When interstitial Rh in amorphous HfAl₂O₅ (q = +1, midgap Fermi level, mean over the most stable site in each supercell) is calculated with DD-PBE0 on r2SCAN geometries (remark: not checked against measurements; a learned potential made the glass; the glass settled further in some cells), the dissolution energy with respect to a free Rh atom is -2.81 eV.
We ran DFT (r2SCAN) on an extra Ir atom in silicon-rich hydrogenated amorphous silicon nitride (SiN:H) with 13% H (charge +1, Fermi level at mid-gap, mean over cells' lowest sites) (remark: not checked against measurements; the glass is a bond-switching model; the glass settled further in some cells) and found that its solution energy relative to bulk Ir is 0.85 eV and its dissolution energy with respect to a free Ir atom is -6.26 eV.
We ran DFT (r2SCAN) on Al on Si's site in NiSi2 (Fm-3m) (remark: not checked against measurements) and found that its solution energy of Al relative to bulk Al and bulk Si is -0.93 eV.
When one CO molecule in amorphous TiSi2O6 (at one cell's lowest site, centred 3.06 Å from the nearest atom of the undisturbed glass, closest contact C to O 2.88 Å) is calculated with rev-vdW-DF2 on r2SCAN+rVV10 geometries (remark: not checked against measurements; a learned potential made the glass), the E_sol (vs. free gas, < 0 if bound) is -0.27 eV.
We ran PBEsol on r2SCAN geometries on a substitutional chromium impurity at the aluminum site (Cr_Al) in Al₃Ti (I4/mmm) (most stable of the symmetry-inequivalent sites, chemical-potential limits from the pure elements or the onset of spontaneous vacancies, other compounds neglected) (remark: not checked against measurements) and found that its solution energy of Cr under Ti-rich conditions, relative to bulk Cr is 1.09 eV and its solution energy of Cr under Al-rich conditions, relative to bulk Cr is 1.63 eV.
When interstitial Ta in V2AlC (P63/mmc) is calculated with optB86b-vdW on r2SCAN geometries (remark: not checked against measurements; it pushes an atom of V off its site), the solution energy of Ta relative to bulk Ta is 4.02 eV.
We ran PBEsol on r2SCAN geometries on potassium at a substitutional site (K_W) in W (Im-3m) (remark: not checked against measurements) and found that its solution energy of K relative to bulk K is 7.11 eV.
When a substitutional osmium impurity at the titanium site (Os_Ti) in SiTi (Pnma) (chemical potentials bounded by the elemental phases or spontaneous vacancy formation, competing compounds not considered) is calculated with DFT (r2SCAN) (remark: not checked against measurements), the solution energy of Os under Ti-rich conditions, relative to bulk Os is 2.14 eV and the solution energy of Os under Si-rich conditions, relative to bulk Os is 0.53 eV.
We ran r2SCAN+rVV10 on r2SCAN geometries on an extra K atom in amorphous Y2O3 (charge +1, Fermi level at mid-gap, mean over cells' lowest sites) (remark: not checked against measurements; a learned potential made the glass; the glass settled further in some cells) and found that its solution energy relative to bulk K is -0.57 eV and its dissolution energy with respect to a free K atom is -1.48 eV.
When a substitutional iridium impurity at the titanium site (Ir_Ti) in Si₃Ti₅ (P6₃/mcm) (most stable of the symmetry-inequivalent sites) is calculated with RPBE on r2SCAN geometries (remark: not checked against measurements), the solution energy of Ir relative to bulk Ir and bulk Ti is 0.01 eV.
We ran optB86b-vdW on r2SCAN geometries on a substitutional cadmium impurity at the silicon site (Cd_Si) in Si₂Zr (Cmcm) (most stable of the symmetry-inequivalent sites, chemical-potential limits from the pure elements or the onset of spontaneous vacancies, other compounds neglected) (remark: not checked against measurements) and found that its solution energy of Cd under Zr-rich conditions, relative to bulk Cd is -0.23 eV and its solution energy of Cd under Si-rich conditions, relative to bulk Cd is 0.77 eV.
When a gallium interstitial (Gaᵢ) in MoSi₂ (I4/mmm) is calculated with RPBE on r2SCAN geometries (remark: not checked against measurements; may not be converged with the cell's size; it pushes an atom of Si off its site), the solution energy of Ga relative to bulk Ga is 5.33 eV.
When a nitrogen interstitial (Nᵢ) in RuTi (Pm-3m) (lowest-energy site, N coordinated by 2 Ru and 4 Ti, relative to gas-phase N₂) is calculated with r2SCAN+rVV10 on rescaled r2SCAN geometries (remark: not checked against measurements), the solution energy without ZPE correction is -0.30 eV and the ZPE-corrected solution energy (ZPE from r2SCAN) is -0.27 eV.
When a substitutional copper impurity at the rhodium site (Cu_Rh) in AlRh (Pm-3m) (chemical potentials bounded by the elemental phases or spontaneous vacancy formation, competing compounds not considered) is calculated with PBEsol on r2SCAN geometries (remark: not checked against measurements), the solution energy of Cu under Rh-rich conditions, relative to bulk Cu is 2.02 eV and the solution energy of Cu under Al-rich conditions, relative to bulk Cu is 0.08 eV.
We ran RPBE on r2SCAN geometries on a substitutional rhodium impurity at the boron site (Rh_B) in B₂Zr (P6/mmm) (remark: not checked against measurements; may not be converged with the cell's size) and found that its solution energy of Rh relative to bulk Rh and bulk B is 4.07 eV.
We ran DFT (r2SCAN) on interstitial Re in TiTaN2 (I41/amd) (an ordered alloy) (remark: not checked against measurements) and found that its solution energy of Re relative to bulk Re is 8.64 eV.
When Cr on Mo's site in Mo3Si (Pm-3n) is calculated with PBEsol on r2SCAN geometries (remark: not checked against measurements), the solution energy of Cr relative to bulk Cr and bulk Mo is 0.24 eV.
We ran RPBE on r2SCAN geometries on an extra Nb atom in amorphous TiN (relaxed from the largest voids, mean over sites) (remark: not checked against measurements; a learned potential made the glass; the glass settled further at some sites) and found that its solution energy relative to bulk Nb is 0.54 eV.
We ran DD-PBE0 on r2SCAN geometries on interstitial V in amorphous Si₃N₄ (q = +2, midgap Fermi level, mean over the most stable site in each supercell) (remark: not checked against measurements; a learned potential made the glass; the guest binds to a flaw of the glass in some cells) and found that its dissolution energy with respect to a free V atom is -3.77 eV.
When a substitutional gold impurity at the scandium site (Au_Sc) in AlSc (Pm-3m) (chemical potentials bounded by the elemental phases or spontaneous vacancy formation, competing compounds not considered) is calculated with optB86b-vdW on r2SCAN geometries (remark: not checked against measurements), the solution energy of Au under Sc-rich conditions, relative to bulk Au is 0.33 eV and the solution energy of Au under Al-rich conditions, relative to bulk Au is -0.62 eV.
When one He atom in amorphous silicon nitride with excess silicon and 13 at.% incorporated H (SiN:H, simulated as Si₅₂N₅₆H₁₆) (most stable site in a single supercell, center 2.15 Å from the nearest unperturbed host atom, shortest guest–host distance d(He–H) = 2.19 Å) is calculated with rev-vdW-DF2 on r2SCAN+rVV10 geometries (remark: not checked against measurements; the glass is a bond-switching model), the E_sol (vs. free gas, < 0 if bound) is 0.00 eV.
When a substitutional chromium impurity at the titanium site (Cr_Ti) in B₂Ti (P6/mmm) is calculated with optB86b-vdW on r2SCAN geometries (remark: not checked against measurements; may not be converged with the cell's size), the solution energy of Cr relative to bulk Cr and bulk Ti is 2.59 eV.
When a lanthanum interstitial (Laᵢ) in N₆Ta₅ (P6₃/mcm) is calculated with RPBE on r2SCAN geometries (remark: not checked against measurements), the solution energy of La relative to bulk La is 2.49 eV.
We ran PBEsol on r2SCAN geometries on a substitutional niobium impurity at the tungsten site (Nb_W) in CW₂ (P-31m) (remark: not checked against measurements) and found that its solution energy of Nb relative to bulk Nb and bulk W is -0.99 eV.